Simulation summary

* BaSn2Cl6 (C2/m): r2SCAN+rVV10 shifted to the HSE06 gap onset of direct absorption at 1 per μm 4.03 eV, calculated onset above band gap 0.05 eV, onset of direct absorption at 10 per μm 4.12 eV, direct absorption at 589 nm 0.00 per μm, efficiency of an ideal solar cell 0.5 μm thick by direct absorption 0.0 %
* GaVO₃ (Pnma, orthorhombic): r2SCAN+U shifted to the HSE06 gap onset of direct absorption at 1 per μm 2.88 eV, calculated onset above band gap 0.27 eV, onset of direct absorption at 10 per μm 2.97 eV, direct absorption at 589 nm 0.00 per μm, efficiency of an ideal solar cell 0.5 μm thick by direct absorption 5.5 %
* La2ZnO4 (C2/m): r2SCAN shifted to the HSE06 gap onset of direct absorption at 1 per μm 4.95 eV, calculated onset above band gap 0.32 eV, onset of direct absorption at 10 per μm 5.87 eV, direct absorption at 589 nm 0.00 per μm, efficiency of an ideal solar cell 0.5 μm thick by direct absorption 0.0 %
* Ba₇Sn(BO₃)₆ (R-3, rhombohedral): r2SCAN shifted to the HSE06 gap onset of direct absorption at 1 per μm 5.89 eV, calculated onset above band gap 0.46 eV, onset of direct absorption at 10 per μm 6.89 eV, direct absorption at 589 nm 0.00 per μm, efficiency of an ideal solar cell 0.5 μm thick by direct absorption 0.0 %
* C₄H₃BrN₂O (P2₁/c, monoclinic): r2SCAN+rVV10 shifted to the HSE06 gap onset of direct absorption at 1 per μm 3.43 eV, calculated onset above band gap 0.05 eV, onset of direct absorption at 10 per μm 3.51 eV, direct absorption at 589 nm 0.00 per μm, efficiency of an ideal solar cell 0.5 μm thick by direct absorption 1.6 %
* C₄H₆Cl₂N₂OV (P-1, triclinic): r2SCAN+rVV10 shifted to the HSE06 gap onset of direct absorption at 1 per μm 4.13 eV, calculated onset above band gap 0.03 eV, onset of direct absorption at 10 per μm 5.80 eV, direct absorption at 589 nm 0.00 per μm, efficiency of an ideal solar cell 0.5 μm thick by direct absorption 0.0 %
* CaV₂O₄ (P2₁/c, monoclinic): r2SCAN+U shifted to the HSE06 gap onset of direct absorption at 1 per μm 2.82 eV, calculated onset above band gap 0.11 eV, onset of direct absorption at 10 per μm 3.04 eV, direct absorption at 589 nm 0.00 per μm, efficiency of an ideal solar cell 0.5 μm thick by direct absorption 6.5 %
* NdTaO4 (C2/c): r2SCAN shifted to the HSE06 gap (remark: 4f levels left out) onset of direct absorption at 1 per μm 5.94 eV, calculated onset above band gap 0.25 eV, onset of direct absorption at 10 per μm 6.25 eV, direct absorption at 589 nm 0.00 per μm, efficiency of an ideal solar cell 0.5 μm thick by direct absorption 0.0 %